{"compound": "cubic gallium phosphide GaP", "space_group": "#216", "system": "O_P at the (111) intrinsic stacking fault, charge state +1", "method": "HSE06 on r2SCAN geometries (VASP)", "remark": "not checked against measurements; uncertain by about 0.005 eV from the potential step across the fault", "dopant segregation energy at the site closest to the fault plane, taken from the side of the polar fault with the lower dopant energy, negative values meaning segregation is favored [eV]": -0.017, "minimum segregation energy over sites near the planar fault, for the side of the polar fault on which the defect has the lower energy, negative if bound to the fault [eV]": -0.029}
{"compound": "cubic gallium arsenide GaAs", "space_group": "#216", "system": "C_Ga at the (111) intrinsic stacking fault, charge state +1", "method": "PBEsol on rescaled r2SCAN geometries (VASP)", "remark": "not checked against measurements; uncertain by about 0.005 eV from the potential step across the fault", "dopant segregation energy at the site closest to the fault plane, taken from the side of the polar fault with the lower dopant energy, negative values meaning segregation is favored [eV]": -0.002, "minimum segregation energy over sites near the planar fault, for the side of the polar fault on which the defect has the lower energy, negative if bound to the fault [eV]": -0.028}
{"compound": "cubic RuAl intermetallic", "space_group": "#221", "system": "Ru-site Ge at the (110) generalized stacking fault, at the energy maximum along the [001] slip path,", "method": "PBEsol on r2SCAN geometries", "remark": "not checked against measurements; the straight path's top, though a path that relaxes sideways is lower", "E_seg at the site nearest the fault plane, negative for binding [eV]": -0.013, "minimum segregation energy among sites near the fault, negative if attractive [eV]": 0.008}
{"compound": "cubic Si", "space_group": "#227", "system": "substitutional Sn on the Si site at the (111) extrinsic stacking fault, charge state 0", "method": "HSE06 on r2SCAN geometries (VASP)", "remark": "not checked against measurements", "E_seg at the site nearest the fault plane, negative for binding [eV]": -0.010, "minimum segregation energy among sites near the fault, negative if attractive [eV]": -0.049}